First-principles data

transition-state theory on r2SCAN+rVV10 gives the reaction Hhfac → hfac* + H* (by O-H scission; Hhfac = hexafluoroacetylacetone (enol)) on bare W(110) (1.13 nm² cell, gas at 10 Pa) (remark: this method missed its lab check on sticking probabilities) a log10 of the net rate per site in s⁻¹, ignoring competing reactions (150 °C) of 4.1, a log10 of the net rate per site in s⁻¹, ignoring competing reactions (250 °C) of 4.2, a log10 of the net rate per site in s⁻¹, ignoring competing reactions (350 °C) of 4.2 and a log10 of the net rate per site in s⁻¹, ignoring competing reactions (450 °C) of 4.1.

transition-state theory on rev-vdW-DF2//r2SCAN+rVV10 predicts that the reaction O-H* + AlMe2(OiPr) → O-AlMe2* + iPrOH (AlMe2(OiPr) = isopropoxodimethylaluminium) at a full inhibitor layer of bis(dimethylamino)dimethylsilane (bound by SiMe2(NMe2)2 + H* → SiC4H12N* + C2H7N; 1.8 per nm²) on a-Al2O3 with an OH site density of 7.2 sites/nm² (1.11 nm² surface unit cell, gas-phase pressure of 10 Pa) (remark: not checked against measurements; one patch of a glass that a learned potential made; the slab has a lower form; with estimated vibrations) has a log10 of the net rate per site in s⁻¹, ignoring competing reactions (150 °C) of -2.1, a log10 of the net rate per site in s⁻¹, ignoring competing reactions (250 °C) of -0.1 and a log10 of the net rate per site in s⁻¹, ignoring competing reactions (350 °C) of -0.4.

transition-state theory on optB88-vdW//r2SCAN+rVV10 gives the reaction Ru(dmbd)(CO)3 → C9H9O3Ru* + H* (by C-H scission; Ru(dmbd)(CO)3 = tricarbonyl(2,3-dimethylbutadiene)ruthenium) at a full inhibitor layer of ethanol (bound by EtOH → C2H5O* + ½ H2; 5.7 per nm²) on bare Ru(0001) (1.57 nm² cell, gas at 10 Pa) (remark: not checked against measurements; an unconfirmed saddle; assumes that the H is carried off; the inhibitors move aside, over an unknown barrier; with estimated vibrations) a log10 of the net rate per site in s⁻¹, ignoring competing reactions (150 °C) of -19.6, a log10 of the net rate per site in s⁻¹, ignoring competing reactions (250 °C) of -16.5 and a log10 of the net rate per site in s⁻¹, ignoring competing reactions (350 °C) of -14.2.

transition-state theory on HSE06-D3(BJ)//r2SCAN+rVV10 predicts that the reaction N-[C6H12BO2]* + MoCl5 → N-MoCl4* + [C6H12BO2]Cl at a full inhibitor layer of pinacolborane (bound by HBpin + H* → BC6H12O2* + H2; 1.7 per nm²) on amorphous Si3N4 surface with 4.3 NH2 nm⁻² and 4.3 NH nm⁻² (1.16 nm² surface unit cell, gas-phase pressure of 10 Pa) (remark: not checked against measurements; its edge-sharing tetrahedra may be unusually reactive; its electronic state is in doubt; one patch of a glass that a learned potential made; the slab has a lower form; with estimated vibrations) has a log10 of the net rate per site in s⁻¹, ignoring competing reactions (250 °C) of -13.3, a log10 of the net rate per site in s⁻¹, ignoring competing reactions (400 °C) of -10.6 and a log10 of the net rate per site in s⁻¹, ignoring competing reactions (550 °C) of -8.8.

transition-state theory on optB88-vdW//r2SCAN+rVV10 gives the reaction Ru(dmbd)(CO)2* + H2 → Ru(dmbd)(CO)2(H2) (which leaves the surface) on amorphous TiO2 slab with a coverage of 4.1 OH nm⁻², holding the Ru(dmbd)(CO)2 fragment left when Ru(dmbd)(CO)3 loses CO (1.46 nm² surface unit cell, gas-phase pressure of 10 Pa) (remark: not checked against measurements; one patch of a glass that a learned potential made) a log10 of the net rate per site in s⁻¹, ignoring competing reactions (150 °C) of -1.1, a log10 of the net rate per site in s⁻¹, ignoring competing reactions (250 °C) of 0.2, a log10 of the net rate per site in s⁻¹, ignoring competing reactions (350 °C) of 0.9 and a log10 of the net rate per site in s⁻¹, ignoring competing reactions (450 °C) of 1.4.

transition-state theory on rev-vdW-DF2//r2SCAN+rVV10 gives the reaction [C5H7O2]* + MoO2Cl2 → Cl* + [C5H7O2]MoO2Cl* at a full inhibitor layer of acetylacetone (enol) (bound by Hacac + OH* → C5H7O2* + H2O; 3.0 per nm²) on hydroxylated monoclinic ZrO2 (-111) surface with a bridging OH density of 4.5 nm⁻² (1.33 nm² surface unit cell, gas-phase pressure of 10 Pa) (remark: not checked against measurements; an unconfirmed saddle; the product can fall back, so it assumes a further step that takes 1 s; with estimated vibrations) a log10 of the net rate per site in s⁻¹, ignoring competing reactions (250 °C) of -12.6, a log10 of the net rate per site in s⁻¹, ignoring competing reactions (400 °C) of -13.1 and a log10 of the net rate per site in s⁻¹, ignoring competing reactions (550 °C) of -13.4.

transition-state theory on rev-vdW-DF2//r2SCAN+rVV10 gives the reaction Si-H* + Ru(EtCp)2 → Si-Ru(EtCp)* + EtCpH (Ru(EtCp)2 = bis(ethylcyclopentadienyl)ruthenium) at a full inhibitor layer of (dimethylamino)trimethylsilane (bound by SiMe3(NMe2) + H* → SiC3H9* + C2H7N; 3.4 per nm²), less one molecule per cell, on Si(100)-2×1 fully covered by H–Si–Si–OH dimers with the same orientation along the row (1.18 nm² surface unit cell, gas-phase pressure of 10 Pa) (remark: not checked against measurements; with estimated vibrations) a log10 of the net rate per site in s⁻¹, ignoring competing reactions (150 °C) of -34.9, a log10 of the net rate per site in s⁻¹, ignoring competing reactions (250 °C) of -28.9 and a log10 of the net rate per site in s⁻¹, ignoring competing reactions (350 °C) of -24.8.

transition-state theory on ωB97M-V//r2SCAN+rVV10 predicts that the reaction O-H* + HfCp(NMe2)3 → O-Hf(C5H5)(NMe2)2* + HNMe2 (HfCp(NMe2)3 = (cyclopentadienyl)tris(dimethylamido)hafnium) at a full inhibitor layer of aniline (bound by aniline + OH* → C6H6N* + H2O; 4.2 per nm²), less one molecule per cell, on a-HfO2 with an OH site density of 6.7 sites/nm² (1.19 nm² surface unit cell, gas-phase pressure of 10 Pa) (remark: not checked against measurements; a surface atom is drawn up, over an unknown barrier; an unconfirmed saddle; one patch of a glass that a learned potential made; with estimated vibrations) has a log10 of the net rate per site in s⁻¹, ignoring competing reactions (150 °C) of -14.7, a log10 of the net rate per site in s⁻¹, ignoring competing reactions (250 °C) of -12.8 and a log10 of the net rate per site in s⁻¹, ignoring competing reactions (350 °C) of -11.6.

transition-state theory on r2SCAN+rVV10 predicts that the reaction RuO4 → RuO3* + O* at a full inhibitor layer of 3-hexyne (bound by hexyne → C6H9* + ½ H2; 2.7 per nm²) on bare Cu(111) (1.48 nm² cell, gas at 10 Pa) (remark: not checked against measurements; the inhibitors move aside, over an unknown barrier; the product can fall back, so it assumes a further step that takes 1 s; with estimated vibrations) has a log10 of the net rate per site in s⁻¹, ignoring competing reactions (150 °C) of -3.4, a log10 of the net rate per site in s⁻¹, ignoring competing reactions (250 °C) of -2.6 and a log10 of the net rate per site in s⁻¹, ignoring competing reactions (350 °C) of -2.1.

transition-state theory on optB88-vdW//r2SCAN+rVV10 predicts that the reaction [C4H9S]* + ZrCl4 → Cl* + [C4H9S]ZrCl3* at a full inhibitor layer of butanethiol (bound by BuSH → C4H9S* + ½ H2; 5.6 per nm²), less one molecule per cell, on clean (100) surface of TiN (1.78 nm² surface unit cell, gas-phase pressure of 10 Pa) (remark: not checked against measurements; from a constrained structure, not a true saddle; in the adsorbed product the ligand only bridges to the surface; its electronic state is in doubt; other bonds change too; the reference layer relaxed to a lower form; with estimated vibrations) has a log10 of the net rate per site in s⁻¹, ignoring competing reactions (150 °C) of -9.6, a log10 of the net rate per site in s⁻¹, ignoring competing reactions (250 °C) of -8.0 and a log10 of the net rate per site in s⁻¹, ignoring competing reactions (350 °C) of -7.0.

transition-state theory on r2SCAN+rVV10 predicts that the reaction O-H* + Hf(NMe2)4 → O-Hf(NMe2)3* + HNMe2 (Hf(NMe2)4 = tetrakis(dimethylamido)hafnium) at a full inhibitor layer of aniline (bound by aniline + OH* → C6H6N* + H2O; 2.7 per nm²), less one molecule per cell, on native oxide of molybdenum, modeled as amorphous MoO3 with 4.1 OH per nm² (1.46 nm² surface unit cell, gas-phase pressure of 10 Pa) (remark: not checked against measurements; from a constrained structure, not a true saddle; one patch of a glass that a learned potential made; the true top may be higher; with estimated vibrations) has a log10 of the net rate per site in s⁻¹, ignoring competing reactions (150 °C) of 4.1, a log10 of the net rate per site in s⁻¹, ignoring competing reactions (250 °C) of 4.1 and a log10 of the net rate per site in s⁻¹, ignoring competing reactions (350 °C) of 4.0.

transition-state theory on optB88-vdW//r2SCAN+rVV10 predicts that the reaction [C4H9S]* + HfCl4 → Cl* + [C4H9S]HfCl3 at a full inhibitor layer of butanethiol (bound by BuSH → C4H9S* + H*; 5.1 per nm²) on bare (001) face of TiSi2 in the C54 structure (Strukturbericht notation) (1.57 nm² surface unit cell, gas-phase pressure of 10 Pa) (remark: not checked against measurements; a higher saddle may lie on the way; from a constrained structure, not a true saddle; other bonds change too; the slab has a lower form; with estimated vibrations) has a log10 of the net rate per site in s⁻¹, ignoring competing reactions (150 °C) of -26.8, a log10 of the net rate per site in s⁻¹, ignoring competing reactions (250 °C) of -21.9 and a log10 of the net rate per site in s⁻¹, ignoring competing reactions (350 °C) of -18.4.